Calculated properties

At the SevenNet-0 (machine-learned potential) level, Y3ZnN (P4/mmm) shows an elastic modulus C44 of 20.27 GPa, a VRH Poisson's ratio of 0.345, a polycrystalline longitudinal elastic wave velocity v_l of 4.116 km s⁻¹, a transverse sound velocity v_t of the polycrystalline aggregate of 2.002 km s⁻¹ and a Debye temperature derived from elastic moduli of 240.7 K. At the MACE-MPA-0 (machine-learned potential) level, CrNi₆Pb (No. 123) shows an elastic modulus C44 of 76.08 GPa, a VRH Poisson's ratio of 0.309, a polycrystalline longitudinal elastic wave velocity v_l of 5.032 km s⁻¹, a transverse sound velocity v_t of the polycrystalline aggregate of 2.647 km s⁻¹ and a Debye temperature derived from elastic moduli of 379.8 K. At the MACE-MPA-0 (machine-learned potential) level, SrIr₂In₉ (No. 191) shows an elastic modulus C44 of 23.86 GPa, a VRH Poisson's ratio of 0.360, a polycrystalline longitudinal elastic wave velocity v_l of 3.037 km s⁻¹, a transverse sound velocity v_t of the polycrystalline aggregate of 1.421 km s⁻¹ and a Debye temperature derived from elastic moduli of 163.0 K. At the SevenNet-0 (machine-learned potential) level, PtAgCu6 (P4/mmm) shows an elastic modulus C44 of 61.41 GPa, a VRH Poisson's ratio of 0.358, a polycrystalline longitudinal elastic wave velocity v_l of 4.211 km s⁻¹, a transverse sound velocity v_t of the polycrystalline aggregate of 1.979 km s⁻¹ and a Debye temperature derived from elastic moduli of 281.2 K. According to EAM (force field), Au₅Pt (No. 189) has an elastic modulus C44 of 22.95 GPa, a VRH Poisson's ratio of 0.417, a polycrystalline longitudinal elastic wave velocity v_l of 3.241 km s⁻¹, a transverse sound velocity v_t of the polycrystalline aggregate of 1.222 km s⁻¹ and a Debye temperature derived from elastic moduli of 161.7 K. According to DFT (PBEsol), Nb₄Mn₄Ni₄Tl₃Ga (No. 215) (remark: not the ground state) has an elastic modulus C44 of 75.51 GPa, a largest single-site spin moment (m_max) of 1.747 μB and a VRH Poisson's ratio of 0.325. According to PET-OMat-S (machine-learned potential), Mo2W7 (P-3m1) has an elastic modulus C44 of 143.8 GPa, a VRH Poisson's ratio of 0.292, a polycrystalline longitudinal elastic wave velocity v_l of 5.251 km s⁻¹, a transverse sound velocity v_t of the polycrystalline aggregate of 2.848 km s⁻¹ and a Debye temperature derived from elastic moduli of 374.8 K. According to SevenNet-l3i5 (machine-learned potential), ZrHfCu (No. 129) has an elastic modulus C44 of 44.31 GPa, a VRH Poisson's ratio of 0.352, a polycrystalline longitudinal elastic wave velocity v_l of 3.963 km s⁻¹, a transverse sound velocity v_t of the polycrystalline aggregate of 1.894 km s⁻¹ and a Debye temperature derived from elastic moduli of 237.1 K. According to PET-MAD-S 1.6 (machine-learned potential), Mg₃Cd₄Se₇ (No. 160) has an elastic modulus C44 of 14.46 GPa, a VRH Poisson's ratio of 0.348, a polycrystalline longitudinal elastic wave velocity v_l of 3.906 km s⁻¹, a transverse sound velocity v_t of the polycrystalline aggregate of 1.886 km s⁻¹ and a Debye temperature derived from elastic moduli of 208.4 K. According to PET-MAD-S 1.6 (machine-learned potential), HfPd₂Cu (No. 123) has an elastic modulus C44 of 66.53 GPa, a VRH Poisson's ratio of 0.314, a polycrystalline longitudinal elastic wave velocity v_l of 4.459 km s⁻¹, a transverse sound velocity v_t of the polycrystalline aggregate of 2.321 km s⁻¹ and a Debye temperature derived from elastic moduli of 312.4 K. At the PET-OMat-S (machine-learned potential) level, Cd7STe6 (I-4m2) shows an elastic modulus C44 of 19.60 GPa, a VRH Poisson's ratio of 0.327, a polycrystalline longitudinal elastic wave velocity v_l of 3.196 km s⁻¹, a transverse sound velocity v_t of the polycrystalline aggregate of 1.619 km s⁻¹ and a Debye temperature derived from elastic moduli of 165.6 K. At the DFT (r2SCAN) level, La₂Zn₅Al₃ (No. 115) shows an elastic modulus C44 of 55.47 GPa, a VRH Poisson's ratio of 0.262, a polycrystalline longitudinal elastic wave velocity v_l of 4.821 km s⁻¹, a transverse sound velocity v_t of the polycrystalline aggregate of 2.739 km s⁻¹ and a Debye temperature derived from elastic moduli of 334.4 K. At the PET-OMAD-S (machine-learned potential) level, Rb₂TiClBr₅ (No. 107) shows an elastic modulus C44 of 9.44 GPa, a VRH Poisson's ratio of 0.275, a polycrystalline longitudinal elastic wave velocity v_l of 2.453 km s⁻¹, a transverse sound velocity v_t of the polycrystalline aggregate of 1.367 km s⁻¹ and a Debye temperature derived from elastic moduli of 144.7 K. At the MACE-MPA-0 (machine-learned potential) level, Mo₅Pt₄Mn (No. 123) shows an elastic modulus C44 of 131.8 GPa, a VRH Poisson's ratio of 0.314, a polycrystalline longitudinal elastic wave velocity v_l of 5.279 km s⁻¹, a transverse sound velocity v_t of the polycrystalline aggregate of 2.751 km s⁻¹ and a Debye temperature derived from elastic moduli of 372.6 K. At the PET-MAD-S 1.6 (machine-learned potential) level, VMoSi₃C₅ (No. 156) shows an elastic modulus C44 of 72.46 GPa, a VRH Poisson's ratio of 0.284, a polycrystalline longitudinal elastic wave velocity v_l of 8.999 km s⁻¹, a transverse sound velocity v_t of the polycrystalline aggregate of 4.942 km s⁻¹ and a Debye temperature derived from elastic moduli of 736.1 K. At the DFT (r2SCAN) level, Mg₂NiAg (No. 225) shows an elastic modulus C44 of 59.16 GPa, a VRH Poisson's ratio of 0.322, a polycrystalline longitudinal elastic wave velocity v_l of 4.745 km s⁻¹, a transverse sound velocity v_t of the polycrystalline aggregate of 2.430 km s⁻¹ and a Debye temperature derived from elastic moduli of 322.5 K.